First-principles data

compound & space group & case & method & remark & result \\
\hline
yttrium niobate & P21/c & -0.5% (100) biaxial strain & GGA-PBEsol & - & hole effective mass (harmonic mean over directions) 3.836 m_e; strain energy 0.755 meV atom⁻¹; mean in-plane stress (negative in compression) -1.563 GPa \\
lithium gallium scandium oxide (Li2GaScO4) & C2/m & - & PET-OMat-S (machine-learned potential) & without LO-TO splitting & highest-frequency Γ mode without LO–TO splitting 563 cm-1 \\